Calculated properties

[PBEsol+SOC] inverse perovskite InSc3N: electronic DOS in a window of about ±0.2 eV centered on the Fermi energy = 0.460 states/eV per atom
[r2SCAN] ZrSi4C5 (space group I-4, tetragonal): density = 3.841 g/cc, average distance from each atom to its closest neighbor = 1.917 Å, unit cell dimension a = 7.082 Å, c-axis length = 4.545 Å, mean distance between the zirconium site and the 4 closest atoms = 2.168 Å
[PET-OMat-S+D3(BJ) (machine-learned potential)] SnZrHf2Se8 (space group P3m1, trigonal): formation energy = -1.10 eV atom⁻¹
[vdW-DF2] VTi3CN3 (space group P4mm, tetragonal): electronic DOS in a window of about ±0.2 eV centered on the Fermi energy = 0.582 states/eV per atom
[HSE06] PbCd2S2Se (space group P1, triclinic), using the Cd2HgS2Se cell parameters: calculated band gap Eg = 1.44 eV
[PBEsol] YGa2Ge2 (space group I4/mmm): formation energy = -0.28 eV atom⁻¹
[PET-OMAD-S (machine-learned potential)] InAlCu2Se4 (space group I-4, tetragonal): incompressibility = 65 GPa
[rev-vdW-DF2] Ge3SSeTe (space group Cm, monoclinic): mean atomic volume = 23.7 Å3/atom